1. bare Al(111), band of the symmetric C-H stretch of CH2 bonded to C and Ru (2 modes per cell) at the reacting site after the step Ru(dmbd)(CO)3 → Ru(dmbd)(CO)2* + CO* (dmbd = 2,3-dimethylbutadiene), 1.1 nm² cell: rev-vdW-DF2 (remark: the product may have lower forms) average length of the bonds undergoing the stretching vibration 1.095 Å
2. alpha-cristobalite SiO<sub>2</sub> (101) surface carrying 4.9 × 10¹⁴ single silanols/cm², band of the Si-O stretch of OH bonded to Si (mixed with the bend of OH bonded to Si; motion of the slab's own bonds; 5 modes per cell) at the reacting site before the step O-SiMe3* + ZrCl4 → O-ZrCl3* + SiMe3Cl (earlier: SiMe3(NMe2) binds at O-H and loses NMe2 as HNMe2), 1.6 nm² supercell: r2SCAN+rVV10 average length of the bonds undergoing the stretching vibration 1.629 Å, Cartesian interatomic force constant along the bond 26.4 eV/Å², share of the assigned vibration in the band 52 %
3. amorphous oxide of In and Zn in the atomic ratio 2:1, In atom (neighbours O at 2.17, 2.18, 2.20, 2.24 and 2.27 Å; H at 1.84 Å; nearest metal In at 3.22 Å; 1.84 Å from the defect) at interstitial H (charge -1; as H on metal; nearest metals In at 1.8 Å, In at 2.0 Å, Zn at 2.9 Å, Zn at 3.1 Å and In at 3.4 Å): r2SCAN ΔSCF (remark: not checked against measurements; a learned potential made the glass; usually not the lowest form at this charge; without the cell's charged background, about 0.2 eV higher per unit of positive charge) ΔE<sub>B</sub>(In 3d) with respect to the pristine-film In average -0.29 eV
4. Ir(111), with a quarter layer of O in fcc hollows (2×2), N atom (bonded to 2 C and Zr; N-C 1.37 to 1.45 Å, N-Zr 2.15 Å; one of 2 alike) of intact adsorbed ZrCp(NMe2)3, coverage 0.98 per nm²: r2SCAN ΔSCF on r2SCAN+rVV10 geometries (remark: not checked against measurements) core-level N 1s binding-energy shift (relative to N bonded to 2 C and Zr in gaseous ZrCp(NMe2)3, a mean over 3 such atoms, after adding the adsorbate-free surface's work function) 0.27 eV, initial-state part of the N 1s shift (relative to N bonded to 2 C and Zr in gaseous ZrCp(NMe2)3, a mean over 3 such atoms, after adding the adsorbate-free surface's work function) 2.56 eV, final-state (screening) part of the N 1s shift (relative to N bonded to 2 C and Zr in gaseous ZrCp(NMe2)3, a mean over 3 such atoms, after adding the adsorbate-free surface's work function) -2.29 eV